Calculated properties

We ran r2SCAN+rVV10 on an individual B atom on the (111) surface of Ag and found that its nearest-neighbour distance to Ag at the saddle point for the most facile hop is 2.04 Å, its adatom height at the transition state of the easiest hop, relative to the clean surface's outermost atom is 1.00 Å, its Bader charge at the saddle point of the lowest-barrier hop is 0.06 e and its absolute Hirshfeld spin moment of the adatom at the saddle point of the easiest hop is 0.00 Bohr magnetons.